HfZr2S6, sheet, +1.5% uniaxial strain in its plane, at right angles to a shortest lattice vector; PBEsol; electron affinity 5.3 eV
WMoO₆, two-dimensional structure, +1.5% uniaxial strain along a shortest lattice vector, other dimensions held; revTPSS (remark: doubtful); electron affinity 6.8 eV
InSbSeTe₂, two-dimensional structure; r2SCAN; electron affinity 4.9 eV
GeSc₂Se₂Te₂, two-dimensional structure; r2SCAN (remark: doubtful); electron affinity 4.8 eV
GaS (gallium(II) sulfide), two-dimensional structure; PBE+D3(BJ); electron affinity 3.4 eV
WMoSe₄, two-dimensional structure; LDA; electron affinity 4.0 eV
ZrPtS₄, two-dimensional structure, +0.8% uniaxial strain along a shortest lattice vector; revPBE; electron affinity 5.2 eV
InTaS₂Se₂, two-dimensional structure; PBE (remark: doubtful); electron affinity 5.2 eV
HfPtSSe₃, two-dimensional structure, +3% biaxial strain in its plane; HSE06@PBE (remark: doubtful); electron affinity 4.7 eV
BAs, sheet; HSEsol; electron affinity 4.1 eV
WMoTe₄, two-dimensional structure; LDA; electron affinity 3.8 eV
HAlO₂, two-dimensional structure, -1.2% uniaxial strain in its plane, at right angles to a shortest lattice vector; HSEsol (remark: doubtful: the run may have ended in a false, metastable or unconverged electronic or spin state); electron affinity 1.2 eV
VSe₂ (vanadium diselenide), two-dimensional structure, on the lattice of NbSe2; MS2; electron affinity 5.6 eV
MoTe₂ (molybdenum ditelluride), two-dimensional structure, -0.8% uniaxial strain in its plane, at right angles to a shortest lattice vector; PBEsol; electron affinity 3.7 eV
BiSbSe₂Te, two-dimensional structure; HSE06; electron affinity 4.6 eV
InSbTe₃, two-dimensional structure, -2% biaxial strain in its plane; PBEsol (remark: doubtful); electron affinity 4.5 eV
Re₂Se₃S, two-dimensional structure; PBEsol (remark: doubtful); electron affinity 3.9 eV
SnGeRhVSe₆, two-dimensional structure; PBE (remark: doubtful); electron affinity 4.1 eV
Sn₂SSe, two-dimensional structure, +2.4% uniaxial strain along a shortest lattice vector; PBE (remark: doubtful); electron affinity 3.5 eV
Sn₃PbS₂Se₂, two-dimensional structure; optB88-vdW (remark: doubtful); electron affinity 3.3 eV
PbSeO3, sheet, -0.75% biaxial strain in its plane; PBEsol; electron affinity 2.2 eV
TiMo₃S₆Se₂, two-dimensional structure, +1% biaxial strain in its plane; HSE06 (remark: doubtful: the step to a band edge, which was taken from another method's bands, may not hold here); electron affinity 5.8 eV
HfSSe, two-dimensional structure; PBE; electron affinity 5.0 eV
PtTe₂ (platinum ditelluride), two-dimensional structure; r2SCAN; electron affinity 4.1 eV
PbHgSe₂, two-dimensional structure, -0.75% biaxial strain in its plane; LDA (remark: doubtful); electron affinity 5.2 eV
GeBi₂Te₄, two-dimensional structure, +1% biaxial strain in its plane; PBE (remark: doubtful); electron affinity 4.4 eV
Cu₂WS₄ (copper tungsten sulfide), two-dimensional structure, +1% uniaxial strain in its plane, at right angles to a shortest lattice vector; PW91+U; electron affinity 4.2 eV
InSe (indium monoselenide), two-dimensional structure; r2SCAN+D4; electron affinity 4.2 eV
BiSbTe3, sheet, +6% biaxial strain in its plane; LDA; electron affinity 5.4 eV
InCl₃ (indium(III) chloride), two-dimensional structure; HSE06@PBE; electron affinity 3.8 eV
InS (indium monosulfide), two-dimensional structure, +1.5% uniaxial strain in its plane, at right angles to a shortest lattice vector; HSE06@PBE; electron affinity 4.5 eV
GeSb₂Te₄ (GST124), two-dimensional structure, +2% uniaxial strain along a shortest lattice vector; LDA (remark: doubtful); electron affinity 4.7 eV